compound  space group  system  functional  remark  result
Sc2BAlN4  P3m1  -  HSE06 hybrid DFT  -  calculated smallest valence-to-conduction band gap at the same k-point 3.700 eV
Al2STe2  Imm2  on the lattice of Ga2STe2  DD-r²SCANH  -  calculated smallest valence-to-conduction band gap at the same k-point 3.752 eV
Ag2PbSiTe4  I-42m, #121  on the lattice of Ag2CdSiTe4  DFT (PBEsol)  -  calculated smallest valence-to-conduction band gap at the same k-point 0.799 eV
SnGe5Se5Te  P3m1  at 1 GPa  BEEF-vdW  -  calculated smallest valence-to-conduction band gap at the same k-point 0.639 eV
ZnTeO4  P2/c  +1.2% biaxial strain in the (010) plane  DD-PBE0+SOC  -  calculated smallest valence-to-conduction band gap at the same k-point 3.635 eV
BeCdSe2  P-4m2, #115  -  HSE06 hybrid DFT  -  calculated smallest valence-to-conduction band gap at the same k-point 2.501 eV
LaCu2BiO2Se2  P4mm, #99  +1.5% biaxial strain in the (100) plane  LC-ωPBE  -  calculated smallest valence-to-conduction band gap at the same k-point 5.313 eV
In3P2As  Pmn21, #31  -  DFT (PBEsol)  doubtful: the gap is so narrow that the bands may be crossed or inverted  calculated smallest valence-to-conduction band gap at the same k-point 0.144 eV
Rb4SiCN4  C2/m  on the lattice of K4SiCN4  SCAN0  -  calculated smallest valence-to-conduction band gap at the same k-point 3.581 eV
LiGaSSe  I212121, #24  -2% biaxial strain in the (010) plane  r²SCANh  -  calculated smallest valence-to-conduction band gap at the same k-point 3.850 eV; energy relative to the unstrained structure 3.885 meV per atom; average of the two in-plane principal stresses (tension taken as positive) -1.485 GPa
TlSe-type InGaTe2  -  +2% biaxial strain in the (110) plane, other dimensions held  HSE06 hybrid DFT  -  calculated smallest valence-to-conduction band gap at the same k-point 0.370 eV; energy relative to the unstrained structure 4.285 meV per atom; average of the two in-plane principal stresses (tension taken as positive) 1.133 GPa
In4GaP4As  I-4m2, #119  at 0.5 GPa  HSE06 hybrid DFT  -  calculated smallest valence-to-conduction band gap at the same k-point 1.276 eV